HSE06 predicts that technetium replacing rhenium in nickel perrhenate in P-3m1 (1 out of 6) has a calculated widest band gap in the vicinity of the Fermi level of 4.317 eV, a calculated E_LUMO − E_HOMO of 4.317 eV, a total spin moment per cell of 6 μ_B and a highest spin moment of any atom of 1.761 μ_B.
r2SCAN gives ordered TiIn0.5Ga0.5 in P4/mmm a mean atomic volume of 17.2 Å³/atom.
r2SCAN+SOC gives Au3Cu7 in C2/m (remark: doubtful: it includes the strain energy of another functional's geometry) a heat of formation of -0.05 eV per atom.
r2SCAN predicts that the neutral hafnium vacancy in Hf4CuS8 in I-4m2 (26-atom supercell) has a D(E) averaged from about 0.4 eV below to about 0.4 eV above EF of 0.360 states/eV per atom.
PBEsol predicts that a neutral Se interstitial in Cd3Zn3TeS3Se2 in Cm (36-atom cell, from the pure elements) has an E_f of 1.58 eV.
r2SCAN gives Zr8In2C3N3 in P-3m1 a lattice constant a of 3.323 Å and a c lattice constant of 25.50 Å.
HSE06 predicts that P substituting for C (site 2 of 3) in Ti4W4C5 in R3m (1 in 10) has a D(E) averaged from about 0.4 eV below to about 0.4 eV above EF of 0.336 states/eV per atom.
LDA gives tellurium replacing sulfur (site 2 of 3) in Sn4Ge4S3Se5 in Pm (1 out of 6) a calculated widest band gap in the vicinity of the Fermi level of 0.761 eV and a calculated E_LUMO − E_HOMO of 0.761 eV.
PBEsol predicts that SrAu2Zn2 in I4/mmm has a D(E) averaged from about 0.4 eV below to about 0.4 eV above EF of 0.410 states/eV per atom, a Voigt–Reuss–Hill shear modulus of 17.73 GPa, a modulus of elasticity (Hill average) of 49.28 GPa, a single-crystal elastic constant C11 of 90.47 GPa, a single-crystal elastic constant C12 of 55.08 GPa and a single-crystal elastic constant C13 of 72.26 GPa.
HSE06 predicts that K2IrCl2Br4 in C2/m (remark: doubtful: it includes the strain energy of another functional's geometry) has a heat of formation of -1.17 eV per atom.
LDA gives CaCu2Al2 in I4/mmm a D(E) averaged from about 0.4 eV below to about 0.4 eV above EF of 0.488 states/eV per atom.
PBEsol gives a neutral indium-on-gallium antisite in In3GaN2As2 in Cm (48-atom supercell) a calculated E_LUMO − E_HOMO of 0.000 eV.
LDA predicts that manganese replacing nickel in WNiAl2 in Fm-3m (25% Mn-doped) (remark: doubtful) has a total spin moment per cell of 3.321 μ_B.
optB86b-vdW predicts that Rh2AgSi in P4/mmm (remark: doubtful: it includes the strain energy of another functional's geometry) has a heat of formation of -0.43 eV per atom.
HSE06 gives a (100) film of YIn6 (about 10 Å thick, with Ga for the outermost In) a workfunction of 3.97 eV.
r2SCAN gives MgAl2S2Se2 in P1 a mean atomic volume of 23.9 Å³/atom.